HfTaNbC3 [Imm2], neutral Nb vacancy, 30-atom cell, from the pure elements / PET-OMat-S (machine-learned potential) / formation energy 4.80 eV
ordered Hf0.25Zr0.5Ti0.25N [R3m] / DFT-r2SCAN / lattice constant a 3.179 Å / lattice constant c 31.05 Å
phi-AgIn2 [I4/mcm], neutral N interstitial, 24-atom cell / DFT-PBE / density of states within about 0.4 eV of the Fermi level 0.396 states/eV per atom
TiRbCsF6(11-20) surface [P3m1], 12.1 Å film / DFT-PBEsol / calculated smallest direct gap 4.525 eV
ordered Ge0.375Si0.625 [C2/c], neutral Ge-on-Si antisite (Ge_Si) (site 3 of 3), 32-atom cell, Si-rich / PET-OMat-S (machine-learned potential) / formation energy -0.01 eV
TiSiC2(11-20) surface [R3m], 9.6 Å film / LAK / ionization potential 4.43 eV
ordered Al0.25Ga0.75Te0.5Se0.25S0.25 [P3m1] / r2SCAN+rVV10 (remark: doubtful: it includes the strain energy of another functional's geometry) / energy of mixing from Ga4Te2SeS and Al4Te2SeS in the P3m1 structure 15.84 meV/atom
ordered In0.75Ga0.25N(010) surface [Cm], 8.7 Å film / DFT-r2SCAN / ionization potential 5.55 eV